r2SCAN on r2SCAN+rVV10 geometries run on vacuum-separated HfO₂ (101) slab containing 5 cation planes and constructed from the tetragonal structure (space group P42/nmc), indexed on a 3.6 × 3.6 × 5.2 Å cell, with 4 × (O replaced by NH) on each face per 45 Å² cell (remark: not checked against measurements; it may have no barrier to the lower form; only metastable) finished: specific surface energy (mean of both faces, relative to the crystal and free NH3 and H2O at 0 K) = 2.95 J/m², energy above the monoclinic bulk (space group P21/c), with NH₃ and H₂O referenced to the free molecules at 0 K = 971.2 meV per cation, reaction energy relative to the bare film per O replaced by NH, with NH₃ consumed and H₂O released (negative if favorable) = 1.141 eV
one-shot HSE06 on r2SCAN+rVV10 orbitals and geometries run on vacuum-separated ZrO₂ (001) slab containing 6 cation planes and constructed from the tetragonal structure (space group P42/nmc), indexed on a 3.6 × 3.6 × 5.2 Å cell, 2×1 cell, bare (remark: not checked against measurements) finished: specific surface energy (mean of both faces) = 1.27 J/m², E_rel (reference: bulk monoclinic P21/c) = 437.7 meV per cation, bulk energy difference ΔE, parent phase minus monoclinic (P21/c) phase = 96.6 meV per cation